DFT results

With PBEsol (partly with r2SCAN force constants) + T-matrix and Boltzmann transport, we obtain for Sc_In in cubic InAs (No. 216) (charge q = 0, n_def = 1×10²⁰ cm⁻³) (remark: the same calculation in r2SCAN missed its lab check; the host's gap nearly or wholly closes in this functional) an average rate of phonon scattering by defects at 0.5 THz of 0.29 ns⁻¹, an average rate of phonon scattering by defects at 1 THz of 12 ns⁻¹, an average rate of phonon scattering by defects at 1.5 THz of 47 ns⁻¹ and an average rate of phonon scattering by defects at 2 THz of 44 ns⁻¹.

Calculations on the loss of one H atom from adsorbed SiH2I2 to the Co/Si-terminated CoSi2(110) surface, leaving SiHI2* and H* with rev-vdW-DF2 (remark: not checked against measurements) yield an energy change of the surface reaction, each species adsorbed on its own of -0.91 eV.

Calculations on Ir3Si4 (No. 62) with r2SCAN+rVV10//rev-vdW-DF2 (remark: not checked against measurements) yield a temperature-dependent free energy of formation evaluated at 200 °C in the harmonic approximation of -0.693 eV per atom, a temperature-dependent free energy of formation evaluated at 300 °C in the harmonic approximation of -0.693 eV per atom and a temperature-dependent free energy of formation evaluated at 400 °C in the harmonic approximation of -0.692 eV per atom.

Calculations on an O atom (bonded to 1 In, 1 Ga and 1 Zn; 2.77 Å from the defect) at an O vacancy (charge 0; the missing O was bonded to 1 In, 1 Ga and 2 Zn; nearest metals Ga at 1.7 Å, In at 1.8 Å, Zn at 2.5 Å, Zn at 2.6 Å and Ga at 3.4 Å) in InGaZnO4 (amorphous, quench rate = 270 K/ps) with r2SCAN (remark: such values missed their lab check; a learned potential made the glass) yield a ¹⁷O C_Q of 5.47 MHz and a quadrupole asymmetry parameter η of 0.47.

Calculations on gaseous AlMe(hfac) (name: (hexafluoroacetylacetonato)(methyl)aluminium) with r2SCAN-D4//ωB97X-D3(BJ) (remark: not checked against measurements; a ground state's spin is unsure) yield an EA_ad of 1.36 eV and an E(neutral) − E(anion) at the anion's equilibrium geometry of 1.73 eV.

Calculations on the reaction iPrOH → C3H7O* + H* (by C-H scission, on the surface's metal atoms; iPrOH = isopropanol) on pristine (100) surface of TiN (A = 1.16 nm² per cell) with rev-vdW-DF2//r2SCAN+rVV10 (remark: r2SCAN+rVV10 missed its lab check on barriers) yield an ETS − E(separated reactants) of 1.01 eV.

Calculations on Ta in place of one Si atom 1.9 Å below the Si-terminated PtSi(011) surface (axes b < a < c) with rev-vdW-DF2 (remark: this method missed its lab check on pure metals) yield a substitution energy of Ta for Si relative to bulk Ta and bulk Si of 1.73 eV and a segregation energy relative to the equivalent site 5.1 Å below the surface (negative if this site is favored) of -0.14 eV.

With r2SCAN+rVV10//rev-vdW-DF2, we obtain for the loss of one H atom from adsorbed Hf(NH2)Cl4 to the Hf/N-terminated HfN(100) surface, leaving Hf(NH)Cl4* and H* (remark: this method puts whole depositions too far uphill; the program warned about an electronic state) an energy change of the surface reaction, each species adsorbed on its own of -0.43 eV.